Simulation summary

| compound | space group | system | method | result | experiment |
|---|---|---|---|---|---|
| In$_{2}$EuSi$_{2}$ | P4mm | uniaxial strain ∥ [001]: -1.2% | PBEsol | lattice constant a 4.391 Å; lattice constant c 7.034 Å; density 5.360 g/cm³; mean distance to the nearest neighbour 2.780 Å; shortest distance from Si to its first shell of neighbours 2.675 Å; longest distance from Si to its first shell of neighbours 3.170 Å | - |
| ZrO$_{2}$ | Pbcn | - | PBEsol | lattice constant a 4.859 Å; lattice constant b 5.827 Å; lattice constant c 16.07 Å; density 5.397 g/cm³; mean distance to the nearest neighbour 2.076 Å; shortest distance from Zr to its first shell of neighbours 2.033 Å | ZrO2 (α, P21/c): density 5.68 g/cm³ |